Simulation summary

amorphous SiO₂ with 4.1 OH/nm², methoxo(methyl)bis(methylcyclopentadienyl)hafnium adsorbed on a full inhibitor layer of bis(dimethylamino)dimethylsilane (bound by SiMe2(NMe2)2 + H* → SiC4H12N* + C2H7N; 2.1 per nm²), 1.45 nm² cell, gas at 10 Pa
functional: transition-state theory on rev-vdW-DF2//r²SCAN+rVV10
remark: not checked against measurements; one patch of a glass that a learned potential made; the slab has a lower form; with estimated vibrations
log10 of the equilibrium fractional coverage of the molecular (non-dissociated) precursor state at 250 °C, ignoring its reactions: -7.3

clean W(110), Mo(CO)6 adsorbed on a full inhibitor layer of butanal (bound by butanal → C4H7O* + ½ H2; 4.0 per nm²), 1.48 nm² cell, gas at 10 Pa
functional: transition-state theory on r²SCAN+rVV10
remark: not checked against measurements; with estimated vibrations
log10 of the equilibrium fractional coverage of the molecular (non-dissociated) precursor state at 250 °C, ignoring its reactions: -9.5

bare Ru(0001), tetrakis(dimethylamido)hafnium adsorbed on a full inhibitor layer of trimethoxy(propyl)silane (bound by Si(nPr)(OMe)3 → SiC6H15O3* + ½ H2; 1.9 per nm²), 1.57 nm² cell, gas at 10 Pa
functional: transition-state theory on rev-vdW-DF2//r²SCAN+rVV10
remark: not checked against measurements; with estimated vibrations
log10 of the equilibrium fractional coverage of the molecular (non-dissociated) precursor state at 250 °C, ignoring its reactions: -9.9

β-Si₃N₄(0001) with 6.0 × 10¹⁴ cm⁻² OH and 6.0 × 10¹⁴ cm⁻² NH, bis(acetylacetonato)dicarbonylruthenium adsorbed, 1.50 nm² cell, gas at 10 Pa
functional: transition-state theory on optB88-vdW//r²SCAN+rVV10
remark: not checked against measurements; the slab has a lower form
log10 of the equilibrium fractional coverage of the molecular (non-dissociated) precursor state at 250 °C, ignoring its reactions: -6.2